A vacancy of O in wurtzite ZnO in P63mc (charge +2, atom: Zn with 3 O at 1.89 to 1.90 Å, 2.4 Å from the defect) was studied in r2SCAN meta-GGA, where its QTAIM atomic charge of Zn in the ground state equals 1.20 e and its defect-induced change in the Bader charge on zinc equals -0.07 e.

A surface Zn atom (bonded to 3 O, and to Cl of the adsorbate; 0.8 Å below the adsorbate-free surface's top heavy atom; one of 2 alike) beside reacted Cl2 (split into Cl (on Zn) and Cl (on O and Zn)) on clean a-InGaZnO<sub>4</sub> slab (coverage 0.86 per nm²) was studied in r2SCAN on r2SCAN+rVV10 geometries (remark: one small patch, and a learned potential made the glass; other products may be lower), where its atoms-in-molecules (AIM) charge on Zn in the ground state equals 1.29 e, its Bader charge on core-ionised Zn, counting the hole's positive charge equals 1.88 e and its range (max − min) of Zn 2p3/2 shifts over like atoms in the initial-state approximation equals 0.16 eV.